Simulation summary

We ran r²SCAN+rVV10 on the reaction Al-O + CH3OH → Al-OCH3 + H-O of one molecule with one Al-O bond in Al$_{2}$O$_{3}$ (amorphous) (at one 2.08 Å bond picked for a low transition state, with the attacked Al bonded to 5 O, and the leaving O to 3 Al at angles of 88° and 125° to the bond, before the molecule comes) (remark: a learned potential made the glass) and found that its Bader charge of the attacked Al is 2.51 e and its Bader charge of the leaving O is -1.67 e.